Calculated properties

formula & space group & theory & formation enthalpy [eV atom⁻¹] \\
\hline
rhombohedral YNi$_{3}$B$_{4}$O$_{12}$ & R32 & PBE+U & -2.27 \\
tetragonal Pb$_{3}$Ti$_{2}$O$_{7}$ & I4/mmm & PBEsol & -2.16 \\